{"compound": "Zn2SnSe4", "space_group": "I-42m", "method": "SevenNet-0 (machine-learned potential)", "lowest zone-center optical phonon frequency (negative if imaginary) [cm-1]": 65.55}
{"compound": "ordered Cd0.5Mg0.5S0.25Se0.75", "space_group": "P3m1", "method": "GGA-PBEsol", "remark": "doubtful", "average high-frequency dielectric constant": 5.731, "long-wavelength refractive index n_∞ averaged over polarisation directions": 2.394}
{"compound": "Ti2NbNi3Cu3Al3", "space_group": "Imm2", "system": "under 10 GPa", "method": "HSE", "mean atomic volume [Å^3/atom]": 12.5}
{"compound": "Ti5Al2C3", "space_group": "R-3m", "system": "-1% uniaxial strain along [11-20]", "method": "HISS", "calculated electronic band gap [eV]": 0.00}
{"compound": "Au2Mg", "space_group": "P63/mmc", "method": "r²SCAN", "mean atomic volume [Å^3/atom]": 17.4}
{"compound": "LiIn5S4Se4", "space_group": "P-42m", "method": "GGA-PBEsol", "calculated electronic band gap [eV]": 1.07}
{"compound": "PbMgZnSe3", "space_group": "P3m1", "system": "in the PbCdZnSe3 lattice", "method": "GGA-PBEsol", "calculated electronic band gap [eV]": 1.13}
{"compound": "LiCa2AgCl6", "space_group": "R3", "system": "under 1 GPa", "method": "HSE", "length of lattice vector a [Å]": 6.754, "lattice parameter c [Å]": 18.40, "theoretical density [g cm⁻³]": 2.793, "average nearest-neighbor distance ⟨d_NN⟩ [Å]": 2.603, "shortest Ag nearest-neighbour distance [Å]": 2.646, "maximum first-shell Ag–neighbour separation r_max [Å]": 2.938}
{"compound": "Y3MnAl3Si2", "space_group": "P-62m", "method": "PBEsol+SOC", "net magnetic moment μ [μB/atom]": 0.22}
{"compound": "MgYRh2Ge2", "space_group": "P-3m1", "method": "MACE-MPA-0 (machine-learned potential)", "bulk elastic modulus [GPa]": 100}
{"compound": "LuSb2O4Cl", "space_group": "P4/mmm", "method": "r²SCAN", "elastic modulus C13 [GPa]": 35.12, "elastic modulus C33 [GPa]": 101.5, "elastic modulus C44 [GPa]": 28.57, "isotropic Poisson ratio (VRH)": 0.267, "longitudinal wave velocity of the polycrystalline aggregate [km s⁻¹]": 4.666, "transverse acoustic velocity v_T in polycrystalline form [km s⁻¹]": 2.632}
{"compound": "Fe4Ir2GaSi", "space_group": "P-4m2", "method": "vdW-DF-cx", "DOS within ~0.2 eV of E_F [states/eV per atom]": 0.509, "spin polarisation in the vicinity of the Fermi level [%]": -25.15, "max. atomic spin moment m_s [μ_B]": 2.787}
{"compound": "CoNi3Cu2", "space_group": "P-3m1", "method": "HSEsol", "net magnetic moment μ [μB/atom]": 0.71}
{"compound": "CrPdNi6", "space_group": "P4/mmm", "method": "r²SCAN", "remark": "doubtful: it includes the strain energy of another functional's geometry", "heat of formation [eV atom⁻¹]": 0.06}
{"compound": "Heusler MnPd2In", "system": "under biaxial strain of +3% in the (001) plane", "method": "DFT-LDA", "net magnetic moment μ [μB/atom]": 1.01}
{"compound": "Ga2S2Te", "space_group": "I41md", "system": "uniaxial [100] strain of -0.5%", "method": "r²SCAN", "calculated electronic band gap [eV]": 2.46}